{"formula": "γ′-Ni3Al", "case": "under uniaxial strain of +2% in the [001] direction", "xc": "vdW-DF2", "net spin moment [Bohr magnetons per atom]": 0.17, "measured": "unstrained Ni3Al (L12, Pm-3m): saturation moment per atom = 0.0575 μB"}